Formula & System & Theory & Remark & Shortest lattice parameter of the pseudocubic cell [Å] & Intermediate pseudocubic lattice parameter [Å] & Longest pseudocubic lattice parameter [Å] \\
\hline
tetragonal (P42/nmc) ZrO2 with Y on 6.25% of the cation sites and compensating vacancies on 1.56% of the O sites & clamped to the polar phase's (111) plane at -3% biaxial strain, in its own lowest orientation, one quasi-random Zr30Y2O63 cell & r²SCAN & not checked against measurements; the tetragonal cell is distorted, and is tetragonal only on average & 5.132 & 5.151 & 5.295 \\
cerium-doped HfO2 in the polar Pca2_1 phase, Ce on 6.25% of cation sites & clamped to the polar phase's (111) plane at -3% biaxial strain, in its own lowest orientation, one quasi-random Hf30Ce2O64 cell & r²SCAN & not checked against measurements & 5.020 & 5.045 & 5.193 \\
Sb-doped, O-deficient tetragonal ZrO2 (P42/nmc) with Sb on 6.25% of cation sites and compensating vacancies on 1.56% of O sites & stress-free, one quasi-random Zr30Sb2O63 cell & DFT-LDA & not checked against measurements & 5.047 & 5.053 & 5.120 \\
Ti-doped tetragonal HfO2 (P42/nmc) with 6.25% of the cation sites substituted & clamped to the polar phase's (111) plane at +1% biaxial strain, in its own lowest orientation, one quasi-random Hf30Ti2O64 cell & GGA-PBEsol & not checked against measurements; the tetragonal cell is distorted, and is tetragonal only on average & 5.015 & 5.068 & 5.184 \\
monoclinic (P21/c) HfO2 with Y on 6.25% of the cation sites and Nb on 6.25% of the cation sites & clamped to the polar phase's (001) plane at 0% biaxial strain, in its own lowest orientation, one quasi-random Hf28Y2Nb2O64 cell & r²SCAN & not checked against measurements & 5.043 & 5.257 & 5.285 \\
ZrO2, tetragonal, S.G. P42/nmc, cation sites 12.5% Lu and 12.5% Nb & stress-free, one quasi-random Zr24Lu4Nb4O64 cell & GGA-PBEsol & not checked against measurements & 5.081 & 5.099 & 5.170 \\
Ca-doped, O-deficient tetragonal Hf0.5Zr0.5O2 (P42/nmc) with Ca on 6.25% of cation sites and compensating vacancies on 3.12% of O sites & clamped to the polar phase's (111) plane at 0% biaxial strain, in its own lowest orientation, one quasi-random Hf15Zr15Ca2O62 cell & GGA-PBEsol & not checked against measurements; the tetragonal cell is distorted, and is tetragonal only on average & 5.086 & 5.097 & 5.171 \\
Sc-doped, O-deficient tetragonal Hf0.5Zr0.5O2 (P42/nmc) with Sc on 6.25% of cation sites and compensating vacancies on 1.56% of O sites & clamped to the polar phase's (111) plane at +3% biaxial strain, in its own lowest orientation, one quasi-random Hf15Zr15Sc2O63 cell & DFT-LDA & not checked against measurements; the tetragonal cell is distorted, and is tetragonal only on average & 5.049 & 5.089 & 5.164 \\
ZrO2 in the antipolar Pbca structure with a cation-site Ti doping level of 6.25% & clamped to the polar phase's (111) plane at -2% biaxial strain, in its own lowest orientation, one quasi-random Zr30Ti2O64 cell & r²SCAN+rVV10 & not checked against measurements & 4.982 & 5.035 & 5.210 \\
Al-doped, O-deficient tetragonal HfO2 (P42/nmc) with Al on 6.25% of cation sites and compensating vacancies on 1.56% of O sites & clamped to the polar phase's (001) plane at +2% biaxial strain, in its own lowest orientation, one quasi-random Hf30Al2O63 cell & r²SCAN & not checked against measurements; the tetragonal cell is distorted, and is tetragonal only on average & 5.011 & 5.111 & 5.349 \\
tetragonal (P42/nmc) Hf0.5Zr0.5O2 with Y on 6.25% of the cation sites, Ge on 3.12% of the cation sites and compensating vacancies on 1.56% of the O sites & stress-free, one quasi-random Zr15Hf14Y2GeO63 cell & GGA-PBEsol & not checked against measurements & 5.077 & 5.077 & 5.142 \\
monoclinic (P21/c) HfO2 with Sc on 6.25% of the cation sites and compensating vacancies on 1.56% of the O sites & clamped to the polar phase's (111) plane at +2% biaxial strain, in its own lowest orientation, one quasi-random Hf30Sc2O63 cell & r²SCAN & not checked against measurements & 4.952 & 5.119 & 5.301 \\